Simulation summary

| Compound | Symmetry | Case | Method | Result |
|---|---|---|---|---|
| Ti2Pd5 | P-1, triclinic | neutral V_Ti center, in the palladium-rich limit, using a cell of 28 atoms | DFT (r2SCAN) | formation energy E_f 0.67 eV |
| ScTiIr | P31m, trigonal | neutral V_Ir center (9-fold site), 27 atoms per supercell, pure elements as reference | DFT (r2SCAN) | formation energy E_f 4.60 eV |
| Pb6S4SeTe | Cm, monoclinic | neutral Te_S center (site 2 of 4), supercell of 36 atoms | r²SCAN+rVV10 | mean outward relaxation of the nearest neighbours around the defect 0.161 angstrom; maximum host-atom displacement 0.264 angstrom |
| TaW2Mo4 | I4mm, tetragonal | neutral Ta_W center (8-fold site), supercell of 35 atoms | DFT (r2SCAN) | density of states within about 0.4 eV of the Fermi energy 0.424 states/eV per atom |